Calculated properties

formula  symmetry  case  theory  remark  result
fluorinated monoclinic HfO2(-111) surface (18.3 F/nm²)  -  surface Hf atom (bonded to 3 O and 4 F, and to F of the adsorbate; 2.2 Å below the adsorbate-free surface's top heavy atom) beside intact adsorbed CHF3, adsorption density 0.76 nm⁻²  HSE06 ΔSCF on r2SCAN+rVV10 geometries  its lab check passed, but had no case like this; the surface is metastable, as it has a lower form; its calibration, in a metal, may not carry over; less sure for a transition metal in a compound  Hf 4f7/2 binding energy (referenced to the vacuum level of the adsorbate-free surface, calibrated to one measured line) 25.06 eV
ordered Hf0.5Zr0.5O2  Pc, #7  fluorine substitutional on oxygen adjacent to a nitrogen substitutional on oxygen, polar orthorhombic phase, Hf and Zr in alternate (001) planes, charge +1, spin 1/2, on the O site with 1 Hf and 2 Zr at a mean 2.11 Å and the O site with 2 Hf and 1 Zr at a mean 2.11 Å, about C1 symmetry, nucleus: Zr with 6 O at 2.03 to 2.30 Å and 1 N at 2.22 Å, 2.22 Å from the atom with the most spin  r2SCAN on HSE06 geometries  this charge is never the stable one  spin-up minus spin-down electron count in the atom's Voronoi cell -0.008 electrons
pseudomorphic Al0.25Ga0.75N/GaN(0001)  -  Al atom (bonded to 3 N at 1.86 Å; 2.1 Å from the defect's centre; 4.0 Å into the Al0.25Ga0.75N from the interface at the Ga face (0001) of GaN) at an N vacancy (charge +1; 6.1 Å into the Al0.25Ga0.75N from the interface at the Ga face (0001) of GaN) in a stack  PBEsol ΔSCF on HSE06 geometries  atoms' shifts narrowly missed their lab check; one small model of the interface; the alloy is an ordered stand-in; the frozen core made Al's shifts 12% off in test molecules  EB(Al 2p) − ⟨EB⟩(Al 2p inside defect-free Al0.25Ga0.75N) 0.81 eV; Al 2p binding energy shift due to initial-state effects, relative to the line averaged over the Al0.25Ga0.75N interior before the defect is introduced 1.13 eV; final-state contribution to the Al 2p binding-energy shift relative to the mean line inside defect-free Al0.25Ga0.75N -0.32 eV
am-In2O3  -  O atom (bonded to 3 In; 3.37 Å from the defect) at an O vacancy (charge 0; the missing O was bonded to 4 In; nearest metals In at 1.7 Å, In at 2.2 Å, In at 2.3 Å, In at 2.6 Å and In at 3.8 Å)  r²SCAN  such values missed their lab check; a learned potential made the glass; it may ionize in a larger cell; includes a lasting rearrangement of the glass  C_Q(¹⁷O) 4.29 MHz; ηQ 0.35
In_i in amorphous Ta3N5  -  charge +3, Fermi level at the gap centre, ⟨lowest-energy site⟩ averaged over the simulation cells  DD-PBE0 on r2SCAN geometries  not checked against measurements; a learned potential made the glass  solution energy relative to a free In atom -3.48 eV
PdSi  Pnma  free-standing 0.64 nm diameter [100] nanowire, 12 atoms per repeat, as Pd6Si6, 300 K, current along the wire  PBEsol on rescaled r2SCAN geometries  not checked against measurements  ballistic conductance at -0.2 eV relative to the Fermi level 2.11 G₀; ballistic conductance at -0.1 eV relative to the Fermi level 1.93 G₀; ballistic conductance at +0.1 eV relative to the Fermi level 1.02 G₀; ballistic conductance at +0.2 eV relative to the Fermi level 1.00 G₀
FE Hf0.5Zr0.5O2(001) (Pca2_1) between Si-terminated CoSi2(001) plates with no voltage across them  -  8 cation planes thick, ordered alloy, fluorite-type CoSi2 strained to fit the film, abrupt single-domain model, polarization counted from cubic fluorite, with 1/2 O added for each outermost cation at its top interface, polarized toward the top interface, at the interface that the polarization points toward  r2SCAN+rVV10  not checked against measurements; the electrode is strained by up to 5.1%  areal number density of film O to electrode Si contacts 11.4 per nm²; minimum distance between O in the film and Si in the electrode 1.68 Å; mean separation of film O and electrode Si atoms in contact across the interface 1.72 Å; areal number density of film Zr to electrode Si contacts 15.1 per nm²; minimum distance between Zr in the film and Si in the electrode 2.99 Å; mean separation of film Zr and electrode Si atoms in contact across the interface 3.13 Å
gaseous C2F3Cl  -  name: chlorotrifluoroethylene  G0W0@ωB97X-D3(BJ)//ωB97X-D3(BJ)  -  binding energy of occupied level 1 counted down from the HOMO, degenerate levels counted once 10.2 eV; binding energy of occupied level 2 counted down from the HOMO, degenerate levels counted once 13.0 eV; binding energy of occupied level 3 counted down from the HOMO, degenerate levels counted once 13.7 eV; binding energy of occupied level 4 counted down from the HOMO, degenerate levels counted once 15.2 eV; binding energy of occupied level 5 counted down from the HOMO, degenerate levels counted once 16.3 eV; binding energy of occupied level 6 counted down from the HOMO, degenerate levels counted once 16.9 eV
2-atom Sn cluster on Ru(0001) covered by a full monolayer of H in fcc hollow sites  -  non-reacted adsorption configuration  RPBE  the same calculation in r2SCAN+rVV10 missed its lab check; the heaped form may be barely stable, or a saddle  relative energy of the upright or heaped isomer with respect to the flat-lying isomer 2.01 eV
amorphous Ga-Zn-O with Ga:Zn = 1:1  -  Ga atom (bonded to 4 O at 1.81 to 1.99 Å), quenched structure 4, no defects  r²SCAN  such values missed their lab check; a learned potential made the glass  C_Q(⁷¹Ga) 29.3 MHz; ηQ 0.64
the aqueous cleavage of the Si-O bond of Si(OH)F2-OSiH3 (a cluster model of SiO2) by water  -  1 further explicit water, in pure water, associative path  ωB97M-V/SMD//B3LYP-D4  this method missed its lab check  G(reactant complex) − G(separated reactants) at 25 °C 9.4 kJ/mol; Gibbs free energy of the first transition state (Si-O bond formation) relative to the separated reactants at 25 °C 27.6 kJ/mol; ΔG of the first intermediate (adduct) vs. separated reactants at 25 °C 26.8 kJ/mol; Gibbs free energy of the second transition state (H transfer) relative to the separated reactants at 25 °C 63.6 kJ/mol; Gibbs free energy of the second intermediate (adduct) relative to the separated reactants at 25 °C 56.1 kJ/mol; ΔG(separated reactants → adduct IM3) at 25 °C 41.4 kJ/mol
the reaction Hf(cyclo[C(CH2)CHCHCHCH])* → Hf* + cyclo[C(CH2)CHCHCHCH]* on Hf/N-terminated HfN(100)  -  -  harmonic transition-state theory on optB88-vdW//rev-vdW-DF2  the same calculation in rev-vdW-DF2 missed its lab check on barriers; DFT didn't follow the whole path  log10 k_fwd (s⁻¹) at 200 °C -3.2; log10 k_fwd (s⁻¹) at 300 °C -0.4; log10 k_fwd (s⁻¹) at 400 °C 1.6; log10 kb (s⁻¹ per site, unit coverages) at 300 °C 7.5